Simulation summary

| crystal | system | functional | d(C–H) of the new bond in the product [Å] |
|---|---|---|---|
| SiO2(101) surface in the α-cristobalite phase with a silanol number of 4.9 OH/nm² (single silanols) | etch step (*CH2)SiF2(CH3) + H2O(g) → *CH3 + SiF2(CH3)(OH)(g) (H2O breaking the last Si-C back bond), cell area 1.63 nm² | r²SCAN+rVV10 | 1.09 |